Computed values

Mo(cyclo[C(CHCH3)CHCHCHCHCH])(PhEt) adsorbed on Mo(111) (PhEt: ethylbenzene) was studied in RPBE//rev-vdW-DF2 (remark: the same calculation in rev-vdW-DF2 missed its lab check), where its E_form (ref. Mo(s), CH4(g), H2(g)) equals 16.72 eV. Al(CH3)3Cl* on Rh(211) was studied in RPBE//rev-vdW-DF2 (remark: the same calculation in rev-vdW-DF2 missed its lab check; a pose with a barely broken bond is lower; some starts fell apart, so it may be short-lived), where its formation energy (reference phases: Al(s), CH4(g), HCl(g), H2(g)) equals 1.02 eV. Within r²SCAN+rVV10//rev-vdW-DF2, BBB adsorbed on Ir(111) (remark: the same calculation in rev-vdW-DF2 missed its lab check) is found to have a formation energy referenced to gas-phase BH3 and H2 of -4.54 eV. interstitial C near the interface of SiO2 on 4H-SiC(1-100) (0.2 Å into the 4H-SiC from interface 1, bonded to 1 C + 1 O at charge +2, bonded to 1 C + 1 O + 1 Si at charge -4, Fermi level at the VBM of 4H-SiC, against graphite) was studied in HISS (remark: one site in one model; includes a wider rearrangement of the stack; probably a metastable form; its depth differs with its charge; not checked against measurements), where its formation energy (q = +1) equals 1.01 eV.